Calculated properties

With DFT (r2SCAN), we obtain for Ti$_{In}^{×}$ in TiFe$_{4}$In (space group F$\bar{4}$3m) (24-atom host supercell, chemical potentials taken from the elemental phases) (remark: doubtful) a ΔE$_{f}$ of -0.93 eV.